DFT results

1. VSSe, isolated sheet, isotropic in-plane strain of +0.5%: DFT-LDA (remark: doubtful) vacuum work function 5.50 eV
2. tantalum(IV) sulfide (TaS2), isolated sheet, isotropic in-plane strain of +3.2%: DFT (PBE) vacuum work function 5.10 eV
3. niobium disulphide (NbS2), isolated sheet: DFT (PBE) vacuum work function 5.36 eV
4. VSnSe4, isolated sheet, uniaxial strain of +2% parallel to the shortest primitive vector: DFT (PBE) vacuum work function 5.43 eV